DFT results

[DFT (r2SCAN)] LaNiCuSn2 (P4/nmm): Ni NQCC (absolute value) = 1.88 MHz, highest nuclear quadrupole resonance frequency of nickel = 0.941 MHz, copper electric field gradient (Vzz) = -0.14 ×10²¹ V/m², asymmetry parameter of the electric field gradient at Cu = 0.00, Cu NQCC (absolute value) = 0.747 MHz, highest nuclear quadrupole resonance frequency of copper = 0.374 MHz
[r2SCAN+U] RbTiP2O7 (P2_1/c): Ti NQCC (absolute value) = 37.6 MHz, highest nuclear quadrupole resonance frequency of titanium = 8.05 MHz
[DFT (r2SCAN)] Ba2Pd4Sn3As (P-4m2): As NQCC (absolute value) = 92.0 MHz, highest nuclear quadrupole resonance frequency of arsenic = 46.0 MHz
[DFT (r2SCAN)] La2Ni4GeAs3 (P-4m2): Ge NQCC (absolute value) = 60.8 MHz, highest nuclear quadrupole resonance frequency of germanium = 10.1 MHz
[DFT (r2SCAN)] Ag4ZrS4 (I-42m): S NQCC (absolute value) = 3.42 MHz, highest nuclear quadrupole resonance frequency of sulfur = 1.71 MHz
[r2SCAN+rVV10] InZrCl5 (C2/c): Zr NQCC (absolute value) = 69.2 MHz, highest nuclear quadrupole resonance frequency of zirconium = 20.3 MHz
[r2SCAN+rVV10] MnNbTe5 (Cmcm): Nb NQCC (absolute value) = 12.4 MHz, highest nuclear quadrupole resonance frequency of niobium = 2.04 MHz
[r2SCAN+U+rVV10] Ba2CuCl6 (P21/c): Cu NQCC (absolute value) = 82.1 MHz, highest nuclear quadrupole resonance frequency of copper = 41.1 MHz